With r2SCAN+SOC, we obtain for a ScHf4Rh5(110) slab in P4/mmm (slab thickness = 4.6 Å) a WF of 3.90 eV.
Calculations on a WRhPt(100) slab in Imm2 (slab thickness = 6.8 Å) with HSE yield a WF of 4.64 eV.